First-principles data

Q: What does r2SCAN ΔSCF on r2SCAN+rVV10 geometries give for a C atom (in C12H34HfN4; bonded to 3 H and N; C-N 1.45 Å) of reacted Hf(NEtMe)4 (turned into C12H34HfN4 (with H2 from the slab, on O)) on α-cristobalite SiO2(101) surface with 4.9 single silanol groups per nm² (adsorbed at an areal density of 0.61/nm²) (remark: not checked against measurements; other products may be lower)?
A: The C 1s core-level shift relative to C bonded to 3 H and one N in gas-phase Hf(NEtMe)4 is 1.37 eV, the C 1s binding energy shift excluding final-state screening, with respect to C bonded to 3 H and N in gas-phase TEMAHf is 1.87 eV and the relaxation contribution to the C 1s chemical shift, referenced to C bonded to 3 H and one N in the free Hf(NEtMe)4 molecule is -0.50 eV.